DFT results

r2SCAN+rVV10, for the best-conducting or the mean polarisation gives ZrSiI (P4/nmm) an energy of the lowest plasmon for the best-conducting or the mean polarisation of 18.05 eV. PBE, for the best-conducting or the mean polarisation predicts that half-Heusler MgPdSb (F-43m) (wavelength: 633, thickness: 10) has an energy of the lowest plasmon for the best-conducting or the mean polarisation of 1.90 eV. r2SCAN+rVV10, for the best-conducting or the mean polarisation predicts that KTaNbO5 (#38) has an energy of the lowest plasmon for the best-conducting or the mean polarisation of 2.10 eV. r2SCAN+rVV10, for the best-conducting or the mean polarisation predicts that AuCu3-type ThSn3 has an energy of the lowest plasmon for the best-conducting or the mean polarisation of 14.79 eV. r2SCAN, for the best-conducting or the mean polarisation predicts that KIn2Sn2 (#139) (remark: above a zero of ε1 at 2.03 eV that is too damped to count) has an energy of the lowest plasmon for the best-conducting or the mean polarisation of 10.92 eV. r2SCAN, for the best-conducting or the mean polarisation gives Li3Pd2Bi2 (#115) an energy of the lowest plasmon for the best-conducting or the mean polarisation of 2.46 eV. r2SCAN, for the best-conducting or the mean polarisation gives YZrN2 (#166) an energy of the lowest plasmon for the best-conducting or the mean polarisation of 2.39 eV. r2SCAN, for the best-conducting or the mean polarisation gives Mg2In (#141) an energy of the lowest plasmon for the best-conducting or the mean polarisation of 11.59 eV. r2SCAN, for the best-conducting or the mean polarisation predicts that Ta2W2Al11 (C2/m) (wavelength: 633, thickness: 10) has an energy of the lowest plasmon for the best-conducting or the mean polarisation of 18.59 eV. r2SCAN, for the best-conducting or the mean polarisation predicts that LiPd2Sn (#225) (remark: above a zero of ε1 at 2.94 eV that is too damped to count) has an energy of the lowest plasmon for the best-conducting or the mean polarisation of 12.51 eV. r2SCAN, for the best-conducting or the mean polarisation gives MgAuGa (#62) an energy of the lowest plasmon for the best-conducting or the mean polarisation of 12.59 eV. r2SCAN, for the best-conducting or the mean polarisation gives BaPd2P2 (P4/mmm) (remark: above a zero of ε1 at 1.94 eV that is too damped to count) an energy of the lowest plasmon for the best-conducting or the mean polarisation of 12.58 eV. r2SCAN, for the best-conducting or the mean polarisation predicts that SrPt2Ga2 (I4/mmm) (remark: above a zero of ε1 at 4.91 eV that is too damped to count) has an energy of the lowest plasmon for the best-conducting or the mean polarisation of 12.96 eV. r2SCAN, for the best-conducting or the mean polarisation predicts that Li2Zr5S8 (C2/m) has an energy of the lowest plasmon for the best-conducting or the mean polarisation of 2.21 eV. r2SCAN, for the best-conducting or the mean polarisation gives MgAl3Ge (#129) an energy of the lowest plasmon for the best-conducting or the mean polarisation of 15.74 eV. r2SCAN+rVV10, for the best-conducting or the mean polarisation predicts that LiTlSb2 (#47) has an energy of the lowest plasmon for the best-conducting or the mean polarisation of 11.93 eV. r2SCAN, for the best-conducting or the mean polarisation gives CrB-type ThRu an energy of the lowest plasmon for the best-conducting or the mean polarisation of 13.12 eV. r2SCAN, for the best-conducting or the mean polarisation predicts that CsCl-type YCu has an energy of the lowest plasmon for the best-conducting or the mean polarisation of 10.30 eV. r2SCAN, for the best-conducting or the mean polarisation gives Li2Ag2Sn (#166) an energy of the lowest plasmon for the best-conducting or the mean polarisation of 10.10 eV. r2SCAN+rVV10, for the best-conducting or the mean polarisation gives MgRhH (P4/mmm) an energy of the lowest plasmon for the best-conducting or the mean polarisation of 16.10 eV. r2SCAN, for the best-conducting or the mean polarisation predicts that Na2Pd (I4/mcm) has an energy of the lowest plasmon for the best-conducting or the mean polarisation of 6.48 eV. r2SCAN, for the best-conducting or the mean polarisation gives Pd2B (Pnnm) (remark: above a zero of ε1 at 1.98 eV that is too damped to count) an energy of the lowest plasmon for the best-conducting or the mean polarisation of 20.27 eV. r2SCAN, for the best-conducting or the mean polarisation predicts that Li9Cu5Si5 (R3m) has an energy of the lowest plasmon for the best-conducting or the mean polarisation of 2.12 eV. PBEsol, for the best-conducting or the mean polarisation predicts that BaRhSn2Sb (#107) (wavelength: 633, thickness: 10) has an energy of the lowest plasmon for the best-conducting or the mean polarisation of 12.03 eV. r2SCAN, for the best-conducting or the mean polarisation gives CaBiI (P4/nmm) an energy of the lowest plasmon for the best-conducting or the mean polarisation of 2.45 eV. r2SCAN, for the best-conducting or the mean polarisation predicts that Sr2TaReO6 (#225) has an energy of the lowest plasmon for the best-conducting or the mean polarisation of 1.41 eV. r2SCAN, for the best-conducting or the mean polarisation gives SnSb (tin antimonide) (#164) (wavelength: 633, thickness: 10) (remark: above a zero of ε1 at 0.32 eV that is too damped to count) an energy of the lowest plasmon for the best-conducting or the mean polarisation of 14.54 eV. PBE, for the best-conducting or the mean polarisation predicts that Ni2GaAl2 (#164) (wavelength: 633, thickness: 10) has an energy of the lowest plasmon for the best-conducting or the mean polarisation of 16.24 eV. r2SCAN, for the best-conducting or the mean polarisation predicts that HfCo2Si2 (I4/mmm) (remark: above a zero of ε1 at 1.97 eV that is too damped to count) has an energy of the lowest plasmon for the best-conducting or the mean polarisation of 20.20 eV. r2SCAN, for the best-conducting or the mean polarisation predicts that Li4Cu3AlP4 (#215) has an energy of the lowest plasmon for the best-conducting or the mean polarisation of 1.85 eV. r2SCAN, for the best-conducting or the mean polarisation gives Ca2Tl5Bi (#139) an energy of the lowest plasmon for the best-conducting or the mean polarisation of 10.65 eV. r2SCAN+rVV10, for the best-conducting or the mean polarisation gives Na2BaCu3P3 (P-6m2) an energy of the lowest plasmon for the best-conducting or the mean polarisation of 12.68 eV.